Computed values

Within PBEsol on HSE06 geometries, Ca on Hf's site next to a vacancy of O in monoclinic HfO2 (P21/c) (charge -1, spin 1/2, on the O site with 3 Hf at a mean 2.08 Å, about C1 symmetry, nucleus: Hf with 6 O at 2.03 to 2.22 Å, with the most spin) (remark: hardly checked against measurements for such a metal; the orbital term is left out, and may be large; the isotropic part lacks core polarization) is found to have a ¹⁷⁷Hf isotropic hyperfine parameter a_iso of 212 MHz and a dipolar ¹⁷⁷Hf hyperfine coupling constant T (A∥ = a_iso + 2T) of 14.9 MHz.